Crystal; Case; Method; Remark; Result
InGaZnO4 in a low-density amorphous state at 4.75 g/cm³; "O atom (bonded to 1 Ga and 3 Zn; 3.54 Å from the defect) at interstitial H (charge -1; as a hydroxyl; nearest metals Zn at 2.5 Å, Zn at 2.5 Å, Zn at 3.2 Å, Ga at 3.6 Å and In at 3.6 Å)"; HSE06 on r2SCAN geometries; "such values missed their lab check; a learned potential made the glass; metals trap two of the electrons, and in HSE06 such forms are almost never as stable as charge +1; the sign means little, as η is near 1"; quadrupole coupling C_Q of ¹⁷O -2.57 MHz
amorphous In-Ga oxide (In:Ga = 3:1); O atom (bonded to 2 In and 2 Ga at 1.87 to 2.64 Å), defect-free, quenched sample 2; r2SCAN; "such values missed their lab check; a learned potential made the glass"; "quadrupole coupling C_Q of ¹⁷O 3.83 MHz; field-gradient asymmetry η 0.54"
non-crystalline In–Ga–Zn oxide with [In]:[Ga]:[Zn] = 4:2:3; "O atom (bonded to 1 In, 1 Ga and 1 Zn; 3.47 Å from the defect) at an O vacancy (charge 0; the missing O was bonded to 2 In and 2 Zn; nearest metals In at 2.1 Å, Zn at 2.1 Å, Zn at 2.6 Å, In at 3.2 Å and In at 3.5 Å)"; LAK on r2SCAN geometries; "such values missed their lab check; a learned potential made the glass; it may ionize in a larger cell; includes a lasting rearrangement of the glass"; quadrupole coupling C_Q of ¹⁷O 4.47 MHz
non-crystalline In–Ga–Zn oxide with [In]:[Ga]:[Zn] = 1:3:6; "O atom (bonded to 1 In, 1 Ga and 1 Zn; 2.25 Å from the defect) at interstitial H (charge +1; as a hydroxyl; nearest metals Zn at 2.5 Å, Zn at 2.5 Å, In at 2.7 Å, Ga at 2.9 Å and Zn at 3.0 Å)"; r2SCAN; "such values missed their lab check; a learned potential made the glass; the structure isn't a minimum in HSE06"; "quadrupole coupling C_Q of ¹⁷O 3.97 MHz; field-gradient asymmetry η 0.25"
non-crystalline In–Ga–Zn oxide with [In]:[Ga]:[Zn] = 5:1:3; O atom (bonded to 3 In and 1 Zn at 1.98 to 2.39 Å), quenched structure 2, no defects; LAK on r2SCAN geometries; "such values missed their lab check; a learned potential made the glass"; quadrupole coupling C_Q of ¹⁷O 2.83 MHz
a-GaZnO (Ga:Zn = 1:1); "O atom (bonded to 2 Ga and 1 Zn; 2.93 Å from the defect) at an O vacancy (charge 0; the missing O was bonded to 2 Ga and 2 Zn; nearest metals Ga at 1.4 Å, Ga at 1.6 Å, Zn at 2.3 Å, Zn at 2.8 Å and Zn at 2.9 Å)"; r2SCAN; "such values missed their lab check; a learned potential made the glass"; "quadrupole coupling C_Q of ¹⁷O 5.68 MHz; field-gradient asymmetry η 0.48"
a-InZnO (In:Zn = 1:3); "O atom (bonded to 2 In and 2 Zn; to 2 In and 1 Zn without the defect; 3.48 Å from the defect) at an O vacancy (charge 0; the missing O was bonded to 2 In and 2 Zn; nearest metals Zn at 1.5 Å, In at 1.9 Å, In at 2.4 Å, Zn at 2.6 Å and Zn at 3.0 Å)"; HSE06 on r2SCAN geometries; "such values missed their lab check; a learned potential made the glass; it may ionize in a larger cell; includes a lasting rearrangement of the glass; the sign means little, as η is near 1"; quadrupole coupling C_Q of ¹⁷O 3.26 MHz
amorphous In2O3 (a-In2O3); O atom (bonded to 4 In at 2.09 to 2.16 Å), quenched structure 4, no defects; r2SCAN with semicore states; "such values missed their lab check; a learned potential made the glass"; quadrupole coupling C_Q of ¹⁷O 1.56 MHz
non-crystalline In–Ga–Zn oxide with [In]:[Ga]:[Zn] = 2:1:2; "O atom (bonded to 3 Zn; 3.92 Å from the defect) at interstitial H (charge -1; as a hydroxyl; nearest metals Zn at 2.3 Å, Zn at 2.4 Å, In at 2.5 Å, In at 2.7 Å and In at 3.3 Å)"; HSE06 on r2SCAN geometries; "such values missed their lab check; a learned potential made the glass; metals trap two of the electrons, and in HSE06 such forms are almost never as stable as charge +1; includes a lasting rearrangement of the glass"; quadrupole coupling C_Q of ¹⁷O 4.04 MHz
a-InZnO (In:Zn = 1:5); "O atom (bonded to 1 In and 3 Zn; 2.89 Å from the defect) (the higher in coupling of 2 such) at an O vacancy holding one H (charge +1; as H on metal; the missing O was bonded to 1 In and 4 Zn; nearest metals Zn at 1.8 Å, Zn at 2.2 Å, In at 2.2 Å, Zn at 2.6 Å and Zn at 2.7 Å)"; r2SCAN; "such values missed their lab check; a learned potential made the glass"; "quadrupole coupling C_Q of ¹⁷O 1.88 MHz; field-gradient asymmetry η 0.77"
amorphous In-Ga-Zn oxide (In:Ga:Zn = 1:2:1); "O atom (neighbours Ga at 1.86 Å (which has 3 O), Ga at 1.89 Å (5 O), Zn at 1.93 Å (4 O); 2.48 Å from the defect) at an O vacancy (charge 0; the missing O was bonded to 2 Ga and 1 Zn; nearest metals Ga at 1.5 Å, Ga at 1.6 Å, Zn at 2.1 Å, Zn at 3.4 Å and Ga at 3.5 Å)"; LAK on r2SCAN geometries; "such values missed their lab check; a learned potential made the glass; the sign means little, as η is near 1"; "quadrupole coupling C_Q of ¹⁷O -5.18 MHz; field-gradient asymmetry η 0.98"